{"compound": "iridium dioxide (IrO2)", "space_group": "P4_2/mnm", "system": "interstitial He diffusion, at the highest saddle for diffusion in three dimensions, He next to 4 O and 3 Ir", "method": "r2SCAN meta-GGA", "lower local-mode energy ħω_⊥ of helium transverse to the path (frozen host) [meV]": 132, "energy ħω of the higher of the two He modes transverse to the diffusion path (frozen lattice) [meV]": 141}
{"compound": "AlN2Ti", "space_group": "I4_1/amd", "system": "He_i, most stable site, He next to 2 Ti and 4 N and 2 Al", "method": "r2SCAN meta-GGA", "energy quantum of the softest of the three localised helium vibrations with the host held fixed [meV]": 105, "intermediate ħω of the three localized He modes in a rigid host lattice [meV]": 109, "highest of the three localised-mode energies of helium (frozen host) [meV]": 118}
{"compound": "Al", "space_group": "Fm-3m", "system": "He trapped at a vacancy, He next to 12 Al", "method": "r2SCAN meta-GGA", "energy quantum of the softest of the three localised helium vibrations with the host held fixed [meV]": 47, "intermediate ħω of the three localized He modes in a rigid host lattice [meV]": 47, "highest of the three localised-mode energies of helium (frozen host) [meV]": 47}